First-principles data

Compound; Case; Theory; Remark; κph at T = 200 K [W m-1 K-1]; κph at T = 400 K [W m-1 K-1]; κph at T = 600 K [W m-1 K-1]
zinc-blende AlP; Si on the Al site, charge state +1, free-carrier scattering neglected, defect concentration 1 × 10²⁰ cm⁻³; r2SCAN + T-matrix and Boltzmann transport; "this method missed its lab check on dopants that give free carriers; the defect's scattering is probably a little low"; 148; 64.2; 40.5